Simulation summary

[r2SCAN] C6H5O7PSSn2 (P-1, #2): band gap Eg neglecting spin-orbit coupling (r2SCAN) = 3.47 eV
[r2SCAN] BPN3H9 (P21/c): band gap Eg neglecting spin-orbit coupling (r2SCAN) = 5.68 eV